DFT results

crystal; symmetry; system; theory; result
SrRhGe2Si; I4mm, tetragonal; -; PBEsol; "elastic constant C33 164.1 GPa; elastic constant C44 48.36 GPa; Drude plasma energy (mean over directions) 4.418 eV; Drude plasma energy (in the basal plane) 4.130 eV; Drude plasma energy (along c) 4.945 eV; resistivity times mean free path, ρλ (mean over directions) 16.97 10⁻¹⁶ Ω m²"
Cs2SrH4; I4/mmm; -; vdW-DF2; lowest optical phonon at the zone centre (negative if imaginary) 43.46 cm⁻¹
TiSi3C4; P3m1, trigonal; pressurized to 5 GPa; GLLB-SC; calculated smallest direct gap 2.262 eV
ordered Na1.5Li1.5H2At; C222, orthorhombic; -; r2SCAN+D3(BJ); "hole mass (harmonic mean over directions) 0.726 m_e; energy of mixing from Na3H2At and Li3H2At in the I4/mmm structure -2.133 meV/atom"